Simulation summary

| Compound | Space group | Theory | Result |
|---|---|---|---|
| orthorhombic NbCs₅S₄F₂ | Amm2 | r²SCAN+rVV10 | shortest Nb–S distance 2.28 angstrom; shortest Cs–F distance 2.82 angstrom |
| rhombohedral GaCdSbS | R3m | GW (G0W0@r²SCAN) | calculated bandgap energy 1.03 eV |